Calculations on CoNiAl3 (space group P3m1) with rMS-RPBEl (remark: doubtful: it includes the strain energy of another functional's geometry) yield a mixing enthalpy with respect to P-3m1 Co₂Al₃ and P-3m1 Ni₂Al₃ of -2.894 meV per atom.